SnGe₄Se₃Te₂ [No. 107] (-1% biaxial strain in the (110) plane) was studied in r2SCAN, where its volume per atom equals 25.4 Å3/atom.
Within EAM (force field), FeCoPd₆ [No. 123] (-1.5% biaxial strain in the (001) plane) is found to have a volume per atom of 13.9 Å3/atom.